DFT results

Formula & Space group & Functional & Result \\
\hline
La$_3$SbS$_5$Cl$_2$ & No. 9 & r²SCAN+rVV10 & nearest neighbours (Sb–S) 2.44 Å; nearest neighbours (La–S) 2.83 Å; nearest neighbours (La–Cl) 2.91 Å \\
GaMgNa$_2$F$_7$ weberite & - & r2SCAN & nearest neighbours (Ga–F) 1.88 Å; nearest neighbours (Mg–F) 1.93 Å; nearest neighbours (Na–F) 2.21 Å \\
MgAg$_{12}$Ga$_3$ intermetallic & No. 123 & r2SCAN & nearest neighbours (Ag–Ag) 2.87 Å; nearest neighbours (Ag–Ga) 2.87 Å; nearest neighbours (Mg–Ag) 2.89 Å \\
Ba3Rh2Al3 & Pnma & r2SCAN & nearest neighbours (Rh–Al) 2.49 Å; nearest neighbours (Ba–Rh) 3.07 Å; nearest neighbours (Ba–Al) 3.09 Å \\
Ti5Al3 & Cmmm & r2SCAN & nearest neighbours (Al–Al) 2.77 Å; nearest neighbours (Ti–Ti) 2.80 Å \\
Rb$_3$K$_2$SrBr$_6$ (rubidium potassium strontium bromide) & No. 12 & r²SCAN+rVV10 & nearest neighbours (Sr–Br) 3.10 Å; nearest neighbours (K–Br) 3.33 Å; nearest neighbours (Rb–Br) 3.48 Å \\
Sc$_7$Sn$_3$C$_2$ (scandium tin carbide) & No. 65 & r2SCAN & nearest neighbours (Sc–C) 2.23 Å; nearest neighbours (Sc–Sn) 3.07 Å \\
Sr2Ag3Zn4Ga & P-4m2 & r2SCAN & nearest neighbours (Ag–Zn) 2.61 Å; nearest neighbours (Zn–Ga) 2.61 Å; nearest neighbours (Sr–Zn) 3.41 Å \\